Computed values

- CaK2SiO4 [I-42m, No. 121]: DFT (PBEsol) mean atomic volume 16.1 Å³/atom
- ScInN2 [R-3m], -2.4% biaxial strain in the (0001) plane: DFT (PBEsol) mean atomic volume 11.4 Å³/atom